Simulation summary

Within HSE06 ΔSCF on r2SCAN+rVV10 geometries, a C atom (bonded to H, 2 C and N; one of 2 alike) of intact adsorbed SiH3(NiPr2) on dried amorphous SiO2 surface with strained, exposed Si and a free OH density of 1.4 nm⁻² (coverage 0.69 per nm²) (remark: not checked against measurements; one small patch, and a learned potential made the glass; the surface is metastable, as it has a lower form; at best metastable, as a reacted form is lower) is found to have a core-level C 1s binding-energy shift (relative to C bonded to H, N and 2 C in gaseous SiH3(NiPr2)) of 0.60 eV.